Calculated properties

Within r²SCAN, CuIn5S8 (space group F-43m) is found to have a bulk modulus B of 76 GPa.
Within r²SCAN, AlMgRb2Ge2 (space group Pccm) is found to have a bulk modulus B of 20 GPa.
niobium digermanide (space group Fddd) was studied in r²SCAN, where its bulk modulus B equals 147 GPa.
Within r²SCAN, Sn5B2O13 (space group P2) is found to have a bulk modulus B of 181 GPa.
La2UO6 (space group C2/m) was studied in r²SCAN, where its bulk modulus B equals 149 GPa.
Tc4ZrGe2 (space group P42/mnm) was studied in r²SCAN, where its bulk modulus B equals 228 GPa.
Within r²SCAN+rVV10, PbCa6Li12Si5S24 (space group P222) is found to have a bulk modulus B of 49 GPa.
Within r²SCAN, AgHg2InS4 (space group I-42m) is found to have a bulk modulus B of 59 GPa.
TlAg2AlS4 (space group I-4) was studied in r²SCAN+rVV10, where its bulk modulus B equals 64 GPa.
Within r²SCAN, Be8Li2C3N2 (space group R-3m) is found to have a bulk modulus B of 162 GPa.
SnCs4GeSi2 (space group C2/c) was studied in r²SCAN+rVV10, where its bulk modulus B equals 16 GPa.
Within r²SCAN+rVV10, H2SiCO (space group I212121) is found to have a bulk modulus B of 46 GPa.
Within r²SCAN, AlMgYGeO6 (space group C2/c) is found to have a bulk modulus B of 148 GPa.
Within r²SCAN, Na4Ga3Ge3O12(BH4) (space group P-43n) is found to have a bulk modulus B of 53 GPa.
Within r²SCAN, PdMo2 (space group P21/m) is found to have a bulk modulus B of 244 GPa.
Mg2Rh2Al (space group I4/mmm) was studied in r²SCAN, where its bulk modulus B equals 99 GPa.
Within r²SCAN, Zr5Ge3Te (space group C2/c) is found to have a bulk modulus B of 119 GPa.
Al2GeS4 (space group P-3m1) was studied in r²SCAN+rVV10, where its bulk modulus B equals 41 GPa.
Within r²SCAN+rVV10, Ba4Sb2Te (space group Pbam) is found to have a bulk modulus B of 25 GPa.
Within r²SCAN+rVV10, TeSe3 (space group P3121) is found to have a bulk modulus B of 22 GPa.
vanadia (space group C2/m) was studied in r²SCAN+D4, where its bulk modulus B equals 55 GPa. In experiments on V2O5 (Pmmn), the bulk modulus is 50 GPa.
dolomite-type SrSnB2O6 (space group R-3) was studied in r²SCAN+rVV10, where its bulk modulus B equals 122 GPa.
Within r²SCAN, PdRhLaP (space group Cmcm) is found to have a bulk modulus B of 130 GPa.
Within r²SCAN, Ga5Ag2Fe16Te4 (space group P4/mmm) is found to have a bulk modulus B of 82 GPa.